Compound & Space group & Case & Method & Calculated lowest direct bandgap [eV] \\
\hline
(11$\bar{2}$0) BaHfAs$_{2}$ surface & R$\bar{3}$m, no. 166 & 8.0 Å thick film & HISS+SOC & 0.949 \\
thallium(III) selenide & C2/c, no. 15 & - & WC & 0.672 \\
(100) CaTl$_{2}$I$_{4}$ surface & C2/m, no. 12 & 6.5 Å thick film & TM & 2.852 \\
Rb2HOBr & P21/m & (100) surface, 13.1 Å film & r²SCAN & 3.831 \\